Simulation summary

- ZrTiMoCu (F-43m), Hf substituting for Ti, 1 in 8: DFT-r2SCAN energy of substitution 0.01 eV
- monoclinic ZrNbNiP(010) slab (P21/m), thickness t = 7.1 Å: DFT (LDA) (remark: doubtful: it includes the strain energy of another functional's geometry) specific surface energy 2.60 J m⁻²
- orthorhombic Ba2Pd4InSn3 (C222), Au dopant on a Pd site (site 2 of 3), 1 in every 12 substituted: DFT-PBEsol DOS within ~0.4 eV of EF 0.586 states/eV per atom
- tetragonal MgMnPd6(100) slab (I4mm), thickness t = 9.7 Å: AM05 DOS within ~0.2 eV of EF 0.910 states/eV per atom, spin polarisation of the electronic states near the Fermi level 7.20 %, largest atomic spin magnetic moment 4.090 μ_B